When Ru_Ir in rhombohedral lithium strontium iridium oxide LiSr3IrO6 (R-3c, rhombohedral) (site fraction 1/4) is calculated with TM (remark: doubtful: it includes the strain energy of another functional's geometry), the ΔE_sub is -0.97 eV.

We ran DFT-LDA on Si_Ga (site 1 of 3) in rhombohedral ordered In0.25Ga0.75As0.75Sb0.25 (R3m, rhombohedral) (site fraction 1/12) and found that its electronic DOS in a window of about ±0.4 eV centered on the Fermi energy is 0.162 states/eV per atom.

When S_I in hexagonal SrCaNI (P63mc, hexagonal) (site fraction 1/8) is calculated with GGA-PBEsol (remark: doubtful: the moment doesn't fit the electron count, so bands are partly filled on this k-mesh), the computed widest DOS gap near the Fermi level EF is 1.998 eV and the computed HOMO-LUMO energy gap ΔEHL is 0.000 eV.

We ran SG4 on orthorhombic Mg3Ag2Ga9 intermetallic (Immm, orthorhombic) and found that its electronic DOS in a window of about ±0.4 eV centered on the Fermi energy is 0.294 states/eV per atom.

When Ga_Ge (next to 3 Si and 1 Sn) in monoclinic ordered Sn0.125Ge0.25Si0.625 (Pm, monoclinic) (site fraction 1/8) is calculated with GGA-PBEsol, the computed HOMO-LUMO energy gap ΔEHL is 0.000 eV.

When the (110) face of tetragonal Sc4Zr5 intermetallic (I4/mmm, tetragonal) (film thickness 13.5 Å) is calculated with r²SCAN, the computed Eg is 0.00 eV.

We ran MS2 on trigonal Co3Si2Ge (P-3m1, trigonal) (remark: doubtful: it includes the strain energy of another functional's geometry) and found that its energy relative to the composition-weighted average of CoSi and CoGe in their Pm-3m forms is 23.39 meV per atom.

When neutral C_i in rhombohedral LiScC2O6 (R-3, rhombohedral) (30-atom simulation cell, with respect to the elemental phases) is calculated with r²SCAN, the defect formation enthalpy ΔHf is 4.55 eV.

We ran DFT-LDA on the (110) face of tetragonal MnAuAg intermetallic (I4mm, tetragonal) (film thickness 9.4 Å) and found that its electronic DOS in a window of about ±0.2 eV centered on the Fermi energy is 0.546 states/eV per atom, its spin polarisation near the Fermi level is -39.23 % and its largest local magnetic moment (spin contribution) is 4.089 μB.

We ran GGA-PBEsol on the (110) face of tetragonal Au5CuBi4 intermetallic (I4, tetragonal) (film thickness 12.1 Å) and found that its average nearest-neighbor distance is 2.691 angstrom, its vertical distance between the film's topmost and bottommost nuclei is 10.67 angstrom and its shortest interatomic distance is 2.531 angstrom.

We ran r²SCAN on neutral Va_In (site 1 of 6) in rhombohedral In6AlAs4Sb3 (R3m, rhombohedral) (42-atom supercell) and found that its average displacement of first-nearest-neighbor atoms away from the defect site is -0.472 angstrom and its maximum atomic displacement in the host lattice is 0.559 angstrom.

When neutral Va_Ga in hexagonal CaGaSn intermetallic (P63/mmc, hexagonal) (36-atom supercell) is calculated with OFR2, the electronic DOS in a window of about ±0.4 eV centered on the Fermi energy is 0.214 states/eV per atom.

We ran GFN1-xTB (tight binding) on Sb_Sn (next to 1 Ge, 1 Si and 2 Sn) in triclinic SnGe2Si4 (P1, triclinic) (site fraction 1/4) and found that its electronic DOS in a window of about ±0.4 eV centered on the Fermi energy is 0.219 states/eV per atom.

We ran r2SCAN0 on tetragonal aluminum niobate (I41md, tetragonal) and found that its computed widest DOS gap near the Fermi level EF is 4.882 eV and its computed HOMO-LUMO energy gap ΔEHL is 4.882 eV.

We ran r2SCAN+D3(BJ)-ATM on neutral Va_Lu (site 2 of 2) in rhombohedral yttrium lutetium scandium oxide YLu2ScO6 (R3, rhombohedral) (30-atom supercell) and found that its total magnetization of the cell is 3 μB and its largest local magnetic moment (spin contribution) is 0.522 μB.

We ran r²SCAN on the (001) surface of CrRu3 (Pmmn) (13.8 Å film) and found that its surface energy σ is 2.71 J/m².